When cubic YOH (F-43m) is calculated with HSEsol, the calculated band gap Eg is 4.86 eV. Experimentally, YOH (fcc) has an optical gap of 3.6 eV (film, direct allowed transitions, approximate value).
When trigonal nickel platinum oxide NiPtO4 (P-3m1) (uniaxial [0001] strain of -1%) is calculated with r²SCAN+SOC, the calculated band gap Eg is 0.36 eV.
We ran rVV10 on trigonal zirconium molybdenum selenide ZrMo2Se8 (P-3m1) and found that its calculated band gap Eg is 0.22 eV.
When VNiSi (P-62m) is calculated with PBEsol (remark: not the ground state), the calculated band gap Eg is 0.00 eV.
We ran r²SCAN+SOC on Zr4Mo4SiGe3 (Pm) and found that its calculated band gap Eg is 0.00 eV.
When rhombohedral SrCdSSe (R3m) is calculated with LDA+U, the calculated band gap Eg is 1.50 eV.
We ran SCAN on tetragonal BaSrPb intermetallic (P4/nmm) (same cell size and shape as BaCaPb) and found that its calculated band gap Eg is 0.00 eV.
We ran PBEsol+DMFT on trigonal strontium magnesium iron oxide Sr3MgFe2O9 (P-3m1) (-4.5% equibiaxial strain in (0001), other strain components zero) and found that its calculated band gap Eg is 1.44 eV.
When monoclinic Ti2WAl2 intermetallic (C2/m) (+2.4% equibiaxial strain in (001), other strain components zero) is calculated with HSE06, the calculated band gap Eg is 0.00 eV.
We ran GFN1-xTB (tight binding) on a 2D slab of W3NbS7Se and found that its calculated band gap Eg is 0.00 eV.
We ran HSE06 on Al4CO4 (Cmc21) (+0.5% uniaxial strain along [100]) and found that its calculated band gap Eg is 5.20 eV.
When orthorhombic WRh2Co intermetallic (Cmcm) is calculated with HSE06, the calculated band gap Eg is 0.00 eV.